{"formula": "Ta2BP", "sg": "R-3m", "case": "(11-20) surface, 8.3 Å film", "xc": "GGA-PBEsol", "average nearest-neighbour interatomic distance [Å]": 2.269, "geometric slab thickness excluding atomic radii [Å]": 7.255, "shortest interatomic contact [Å]": 2.155}
{"formula": "MgZn2S2Se(11-20)", "sg": "P3m1", "case": "5.9 Å film", "xc": "GGA-PBE", "average nearest-neighbour interatomic distance [Å]": 2.349, "geometric slab thickness excluding atomic radii [Å]": 4.580, "shortest interatomic contact [Å]": 2.274}
{"formula": "C2Si(11-20)", "sg": "P3m1", "case": "5.9 Å film", "xc": "GGA-PBE", "average nearest-neighbour interatomic distance [Å]": 1.626, "geometric slab thickness excluding atomic radii [Å]": 4.978, "shortest interatomic contact [Å]": 1.406}
{"formula": "FeCoPt(11-20)", "sg": "P3m1", "case": "4.0 Å film", "xc": "GGA-PBEsol", "average nearest-neighbour interatomic distance [Å]": 2.396, "geometric slab thickness excluding atomic radii [Å]": 2.689, "shortest interatomic contact [Å]": 2.199}
{"formula": "Pt3Se5S", "sg": "R3", "case": "nanosheet, 1 layer", "xc": "PBE+D3(BJ)", "average nearest-neighbour interatomic distance [Å]": 2.468, "thickness excluding van der Waals radii [Å]": 2.681, "cell length a [Å]": 6.364}
{"formula": "paratellurite (TeO2)", "case": "(001) surface plane, 9.3 Å film", "xc": "GGA-PBEsol", "average nearest-neighbour interatomic distance [Å]": 1.894, "geometric slab thickness excluding atomic radii [Å]": 7.391, "shortest interatomic contact [Å]": 1.856}
{"formula": "In2GaP3(100)", "sg": "I-4m2", "case": "4.0 Å film", "xc": "GGA-PBEsol", "average nearest-neighbour interatomic distance [Å]": 2.397, "geometric slab thickness excluding atomic radii [Å]": 2.655, "shortest interatomic contact [Å]": 2.288}
{"formula": "CuO(101)", "sg": "P4_2/mmc", "case": "5.0 Å film", "xc": "GGA-PBEsol", "average nearest-neighbour interatomic distance [Å]": 1.848, "geometric slab thickness excluding atomic radii [Å]": 3.539, "shortest interatomic contact [Å]": 1.823}
{"formula": "PbSO3", "sg": "Pnma", "case": "(001) surface, 13.5 Å film", "xc": "GGA-PBEsol", "average nearest-neighbour interatomic distance [Å]": 1.735, "geometric slab thickness excluding atomic radii [Å]": 13.02, "shortest interatomic contact [Å]": 1.507}
{"formula": "LiAuSn2(10-10)", "sg": "P-3m1", "case": "11.3 Å film", "xc": "GGA-PBEsol", "average nearest-neighbour interatomic distance [Å]": 2.667, "geometric slab thickness excluding atomic radii [Å]": 9.042, "shortest interatomic contact [Å]": 2.606}
{"formula": "Sb2Te3", "sg": "R-3m", "case": "nanosheet, 3 layers", "xc": "PBE+D3(BJ)", "average nearest-neighbour interatomic distance [Å]": 3.030, "thickness excluding van der Waals radii [Å]": 27.40, "mean spacing of neighbouring layers [Å]": 10.02}
{"formula": "Pb4GeSeTe4", "sg": "R3m", "case": "(11-20) surface, 6.6 Å film", "xc": "GGA-PBEsol", "average nearest-neighbour interatomic distance [Å]": 2.839, "geometric slab thickness excluding atomic radii [Å]": 4.495, "shortest interatomic contact [Å]": 2.550}
{"formula": "SrCo2As2(101)", "sg": "I4/mmm", "case": "3.8 Å film", "xc": "GGA-PBE", "average nearest-neighbour interatomic distance [Å]": 2.443, "geometric slab thickness excluding atomic radii [Å]": 2.832, "shortest interatomic contact [Å]": 2.278}
{"formula": "ordered In0.5Ga0.5P(11-20)", "sg": "P3m1", "case": "8.0 Å film", "xc": "GGA-PBEsol", "average nearest-neighbour interatomic distance [Å]": 2.377, "geometric slab thickness excluding atomic radii [Å]": 6.669, "shortest interatomic contact [Å]": 2.302}
{"formula": "InGaNAs(11-20)", "sg": "P3m1", "case": "7.6 Å film", "xc": "GGA-PBE", "average nearest-neighbour interatomic distance [Å]": 2.097, "geometric slab thickness excluding atomic radii [Å]": 6.845, "shortest interatomic contact [Å]": 1.857}
{"formula": "RhMnS4(010)", "sg": "P2_1/c", "case": "5.5 Å film", "xc": "GGA-PBEsol", "remark": "doubtful", "average nearest-neighbour interatomic distance [Å]": 2.204, "geometric slab thickness excluding atomic radii [Å]": 4.009, "shortest interatomic contact [Å]": 2.173}
{"formula": "TiVO4(100)", "sg": "Cmmm", "case": "13.0 Å film", "xc": "GGA-PBE", "average nearest-neighbour interatomic distance [Å]": 1.845, "geometric slab thickness excluding atomic radii [Å]": 12.79, "shortest interatomic contact [Å]": 1.748}
{"formula": "NaSbSeTe(11-20)", "sg": "R3m", "case": "4.2 Å film", "xc": "GGA-PBEsol", "average nearest-neighbour interatomic distance [Å]": 2.687, "geometric slab thickness excluding atomic radii [Å]": 2.099, "shortest interatomic contact [Å]": 2.563}
{"formula": "6H-PbI2", "sg": "P3m1", "case": "sheet, 1 layer", "xc": "PBE+D3(BJ)", "average nearest-neighbour interatomic distance [Å]": 3.245, "thickness excluding van der Waals radii [Å]": 3.813, "cell length a [Å]": 4.548}
{"formula": "rutile VO2(100)", "case": "11.4 Å film", "xc": "GGA-PBEsol", "remark": "doubtful", "average nearest-neighbour interatomic distance [Å]": 1.842, "geometric slab thickness excluding atomic radii [Å]": 11.13, "shortest interatomic contact [Å]": 1.740}
{"formula": "Li2MgSnGe2", "sg": "R3m", "case": "(11-20) surface, 6.8 Å film", "xc": "GGA-PBE", "average nearest-neighbour interatomic distance [Å]": 2.708, "geometric slab thickness excluding atomic radii [Å]": 5.165, "shortest interatomic contact [Å]": 2.641}
{"formula": "fcc Al(111)", "case": "9.2 Å film", "xc": "r2SCAN meta-GGA", "average nearest-neighbour interatomic distance [Å]": 2.825, "geometric slab thickness excluding atomic radii [Å]": 6.981, "shortest interatomic contact [Å]": 2.825}
{"formula": "BiCuSeO(100)", "sg": "P4/nmm", "case": "7.9 Å film", "xc": "GGA-PBE", "average nearest-neighbour interatomic distance [Å]": 2.288, "geometric slab thickness excluding atomic radii [Å]": 6.101, "shortest interatomic contact [Å]": 2.131}
{"formula": "TiMo2RuN2(100)", "sg": "Imm2", "case": "6.3 Å film", "xc": "GGA-PBEsol", "average nearest-neighbour interatomic distance [Å]": 2.047, "geometric slab thickness excluding atomic radii [Å]": 4.562, "shortest interatomic contact [Å]": 1.998}
{"formula": "MgZn3O4", "sg": "Cm", "case": "(010) surface, 8.1 Å film", "xc": "GGA-PBEsol", "average nearest-neighbour interatomic distance [Å]": 1.921, "geometric slab thickness excluding atomic radii [Å]": 6.544, "shortest interatomic contact [Å]": 1.860}
{"formula": "ordered Mg0.5Zn0.5O", "case": "(110) slab, about 8 Å thick ({100} on the underlying cubic axes), with Sn for the outermost Zn", "xc": "GGA-PBEsol", "average nearest-neighbour interatomic distance [Å]": 2.105, "thickness excluding van der Waals radii [Å]": 8.297, "substituent–host NN distance in the slab [Å]": 2.291}
{"formula": "rock-salt LaAs", "sg": "Fm-3m", "case": "(001) surface, 9.3 Å film", "xc": "GGA-PBE", "average nearest-neighbour interatomic distance [Å]": 3.040, "geometric slab thickness excluding atomic radii [Å]": 6.151, "shortest interatomic contact [Å]": 3.006}
{"formula": "PtSeTe(11-20)", "sg": "P3m1", "case": "3.9 Å film", "xc": "GGA-PBE", "average nearest-neighbour interatomic distance [Å]": 2.523, "geometric slab thickness excluding atomic radii [Å]": 2.409, "shortest interatomic contact [Å]": 2.517}
{"formula": "rock salt PbSe(110)", "case": "13.1 Å film", "xc": "GGA-PBE", "average nearest-neighbour interatomic distance [Å]": 2.907, "geometric slab thickness excluding atomic radii [Å]": 11.01, "shortest interatomic contact [Å]": 2.888}
{"formula": "GaAlNAs(11-20)", "sg": "R3m", "case": "5.4 Å film", "xc": "GGA-PBEsol", "average nearest-neighbour interatomic distance [Å]": 2.007, "geometric slab thickness excluding atomic radii [Å]": 4.541, "shortest interatomic contact [Å]": 1.810}
{"formula": "ordered ZnS0.5Te0.5(11-20)", "sg": "R3m", "case": "8.1 Å film", "xc": "GGA-PBEsol", "average nearest-neighbour interatomic distance [Å]": 2.358, "geometric slab thickness excluding atomic radii [Å]": 7.007, "shortest interatomic contact [Å]": 2.260}
{"formula": "orthorhombic PdSi(100)", "case": "8.3 Å film", "xc": "GGA-PBEsol", "average nearest-neighbour interatomic distance [Å]": 2.403, "geometric slab thickness excluding atomic radii [Å]": 7.264, "shortest interatomic contact [Å]": 2.363}